According to r²SCAN+rVV10 shifted to the HSE06 gap, Ba5Sb2OS (space group P4/mmm) has an ordinary index no at 589 nm (E ⊥ c) of 3.15 and a refractive index nc at 589 nm of 3.32. According to r²SCAN+U shifted to the HSE06 gap, MgCrO3 (space group P-1) has a refractive index at 589 nm in a direction 70° from the b axis of 2.12, a refractive index at 589 nm in a direction 33° from the b axis of 2.49 and a n (λ = 589 nm, E at 26° to a) of 2.60.